* orthorhombic GaAl2Sb3 (Imm2, No. 44): DFT-HSE06 calculated smallest direct gap 1.680 eV
* monoclinic ordered In0.5Al0.5N (Cm, No. 8): DFT-PBE calculated smallest direct gap 1.265 eV [measured: In0.5Al0.5N (alloy, wurtzite, P63mc): optical gap 2.56 eV (film, sputtered on sapphire, degenerate n-type 10^20-10^21 cm-3, Burstein-Moss shifted)]
* rhombohedral LiNO3 (R-3c, No. 167): PBE+D3(BJ) calculated smallest direct gap 3.447 eV
* In2YAlN4 (Cm): GW (G0W0 from PBE) calculated smallest direct gap 1.605 eV
* Cd2SnS2Se (P3m1), on the lattice of Cd2ZnS2Se: DFT-HSE06 calculated smallest direct gap 1.478 eV
* rhombohedral GaAlPSb (R3m, No. 160): DFT-PBEsol calculated smallest direct gap 0.425 eV
* trigonal InAl5Sb6 (P31m, No. 157): DFT-PBE calculated smallest direct gap 0.793 eV
* Al6TeSe3S2, sheet: HSE06@PBE calculated smallest direct gap 2.743 eV